{"formula": "organosilicate glass (SiCOH) with one methyl group to three Si (modelled as Si30C10O55H30)", "case": "reaction Si-O + HF → Si-F + H-O of one molecule with one Si-O bond, at one 1.61 Å bond picked as typical, with the attacked Si bonded to 4 O, and the leaving O to 2 Si at an angle of 132° to the bond", "xc": "PBE0-D3(BJ) on r2SCAN+rVV10 geometries", "remark": "the same calculation in r2SCAN+rVV10 missed its lab check on reaction energies; the glass is a bond-switching model", "reaction energy ΔE referenced to the isolated molecule and the bare glass, negative if favorable [eV]": 0.33}
{"formula": "pristine Mo(110)", "case": "Cl atom (in AlCl; bonded to Al) of reacted AlCl3 (split into AlCl (on Mo) and 2 × Cl (on Mo)), surface coverage 0.89 nm⁻²", "xc": "RPBE ΔSCF on r2SCAN+rVV10 geometries", "remark": "not checked against measurements; other products may be lower; a charge-transfer final state, so the main line may lie higher", "ΔBE(Cl 2p3/2) vs. Cl bonded to Al in AlCl₃(g) (adsorbate-free surface work function Φ added) [eV]": -3.14}
{"formula": "a free-standing (101) film of 8 cation layers cut from polar orthorhombic (Pca21) HfO2", "case": "polar axis c, with 3 × (O replaced by NH) on each face per 36 Å² cell", "xc": "PBEsol on r2SCAN+rVV10 geometries", "remark": "not checked against measurements; includes the effect of the field from its faces' net charge; it may have no barrier to the lower form; only metastable", "excess energy normalised to surface area, averaged over both sides, taking the crystal and free NH₃ and H₂O at 0 K as zero [J/m^2]": 3.066, "E_form referenced to monoclinic P21/c bulk and free molecular NH₃ and H₂O at 0 K [meV per cation]": 930.7, "ΔE_rxn of the bare slab with NH₃, evolving H₂O, per O exchanged for NH (negative if exothermic) [eV]": 0.830}
{"formula": "CHOH(a) → HCO(a) + H(a) on the Si-terminated (112) face of the tetragonal polymorph of WSi₂", "xc": "harmonic transition-state theory on r2SCAN+rVV10//rev-vdW-DF2", "remark": "the same calculation in rev-vdW-DF2 missed its lab check on barriers; the surface itself rearranges", "log10 of the forward rate constant in s⁻¹ at 200 °C": 5.6, "log10 of the forward rate constant in s⁻¹ at 300 °C": 7.0, "log10 of the forward rate constant in s⁻¹ at 400 °C": 8.0}
{"formula": "S on W's site in free-standing monolayer WSSe (Janus 2H)", "xc": "rev-vdW-DF2", "remark": "such values missed their lab check", "(0/+1) defect level above the top of the valence band [eV]": -0.06, "(0/+1) defect level below the bottom of the conduction band [eV]": 1.81, "(+1/0) charge transition level relative to the vacuum level [eV]": -5.70, "(-1/0) defect level above the top of the valence band [eV]": 1.28, "(-1/0) defect level below the bottom of the conduction band [eV]": 0.47, "(0/-1) charge transition level relative to the vacuum level [eV]": -4.36}
{"formula": "α-cristobalite SiO₂(101) with 4.9 Q³ silanols/nm²", "case": "surface O atom (bonded to H and Si, and to Ta of the adsorbate; donating an H bond to O; 0.1 Å below the adsorbate-free surface's top heavy atom) beside intact adsorbed Ta(OEt)5, surface coverage 0.61 nm⁻²", "xc": "PBEsol ΔSCF on r2SCAN+rVV10 geometries", "remark": "its lab check passed, but had no case like this", "O 1s binding energy (referenced to the vacuum level of the adsorbate-free surface, calibrated to one measured line) [eV]": 538.45, "O 1s binding energy shift relative to the substrate peak [eV]": 0.51}
{"formula": "Ru(0001) fully covered with fcc-site H", "case": "N atom (in C8H25N4Ti, which has no bond to the surface; bonded to 2 C and Ti; one of 3 alike) of reacted Ti(NMe2)4 (turned into C8H25N4Ti (with H from the slab, with no bond to the surface)), surface coverage 0.99 nm⁻²", "xc": "r2SCAN ΔSCF on r2SCAN+rVV10 geometries", "remark": "not checked against measurements; other products may be lower", "initial-state part of the N 1s shift (relative to N bonded to 2 C and Ti in gaseous Ti(NMe2)4, after adding the adsorbate-free surface's work function) [eV]": 2.96}
{"formula": "polar orthorhombic (Pca21) ZrO2 with Bi on 12.5% of the cation sites and compensating vacancies on 3.12% of the O sites", "case": "stress-free, one quasi-random Zr28Bi4O62 cell", "xc": "r2SCAN+rVV10", "remark": "not checked against measurements", "average ion-clamped dielectric constant ε∞": 5.21}
{"formula": "a-InGaZnO₄ at a low density of 5.24 g/cm³", "case": "O atom (neighbours Zn at 1.98 Å (which has 4 O), Zn at 2.00 Å (5 O), In at 2.07 Å (5 O), In at 2.29 Å (4 O); 2.69 Å from the defect) at interstitial H (charge -1; as H on metal; nearest metals In at 1.8 Å, In at 2.9 Å, Zn at 3.3 Å, In at 3.4 Å and Zn at 3.5 Å)", "xc": "r2SCAN", "remark": "such values missed their lab check; a learned potential made the glass; usually not the lowest form at this charge; the sign means little, as η is near 1", "¹⁷O quadrupolar coupling constant C_Q [MHz]": 2.67, "asymmetry parameter η of the electric field gradient tensor": 0.98}
{"formula": "wurtzite AlN with In on 16.7% of the cation sites and Y on 16.7% of the cation sites", "case": "stress-free, one quasi-random Al32In8Y8N48 cell, single domain", "xc": "r2SCAN", "remark": "not checked against measurements", "elastic tensor component C11 [GPa]": 285, "elastic tensor component C12 [GPa]": 129, "elastic tensor component C13 [GPa]": 111, "elastic tensor component C33 [GPa]": 275, "elastic tensor component C44 [GPa]": 82}
{"formula": "Si₄O₅N₂/Si(001) interface", "case": "O atom (bonded to 2 Si at 1.62 to 1.64 Å with an angle of 123°; 0.4 Å from the defect's centre; 1.4 Å into the amorphous Si4O5N2 from the interface) at an N vacancy (charge 0; spin moment 1 μB; 1.0 Å into the amorphous Si4O5N2 from the interface) in a stack", "xc": "PBEsol ΔSCF on HSE06 geometries", "remark": "atoms' shifts narrowly missed their lab check; one small model of the interface; atoms move off their sites", "O 1s initial-state shift with respect to the average binding energy in the interior of the amorphous Si₄O₅N₂ without the defect [eV]": 0.12, "core-hole relaxation contribution to the O 1s chemical shift vs. the defect-free a-Si₄O₅N₂ interior average [eV]": -0.45}
{"formula": "L12 Ni₃Ge", "case": "r²SCAN geometry", "xc": "LAK", "ρ₀λ figure of merit in the constant-mean-free-path approximation [×10⁻¹⁶ Ω m²]": 22.8}
{"formula": "Hf₀.₅Zr₀.₅O₂ (polar orthorhombic Pca2₁) doped with Cr on 6.25% of the cation sublattice and charge-balanced by vacancies on 1.56% of O sites", "case": "zero pressure, single Hf₁₅Zr₁₅Cr₂O₆₃ SQS realization, uniform (no nucleation or domain walls) switching through the tetragonal phase", "xc": "r2SCAN+rVV10", "remark": "the tetragonal structure is distorted", "transition-state volume per cation [Å³]": 33.58, "calculated VBM–CBM gap (at the transition state) [eV]": 1.9}
{"formula": "Mg at the coincidence interface of Cu(111) with two sheets of graphene", "case": "one solute atom per 0.66 nm², matched at 12:13 surface cells, rotated by 16.1°, graphene strained by -1.5% and -1.5%", "xc": "r2SCAN+rVV10", "remark": "not checked against measurements; an idealized interface, with no sites tried inside the graphene", "fracture-surface segregation energy of a solute in Cu, from a bulk substitutional site to the Cu fracture surface, negative if bound [eV]": -0.69}
{"formula": "a-InGaZnO (In:Ga:Zn = 1:3:6)", "case": "Zn atom (bonded to 4 O; 3.65 Å from the defect) at interstitial H (charge +1; as a hydroxyl; nearest metals Zn at 2.4 Å, Zn at 2.5 Å, Zn at 2.7 Å, Ga at 2.9 Å and In at 2.9 Å)", "xc": "HSE06 on r2SCAN geometries", "remark": "such values missed their lab check; a learned potential made the glass", "⁶⁷Zn quadrupole coupling constant (C_Q) [MHz]": 20.5}
{"formula": "the aqueous cleavage of the Ge-Si bond of GeH(OH)2-SiH3 (a cluster model of SiGe) by water", "case": "3 further explicit waters, in pure water, direct path with no adduct", "xc": "ωB97M-V/C-PCM//B3LYP-D4", "remark": "this method missed its lab check; the change with temperature is unreliable; ωB97M-V's barriers for Ge and SiGe are far above those from measured etch rates", "common logarithm of the transition-state theory (TST) rate per bond per second in pure water at 80 °C": -14.1, "common logarithm of the transition-state theory (TST) rate per bond per second in pure water at 160 °C": -10.7}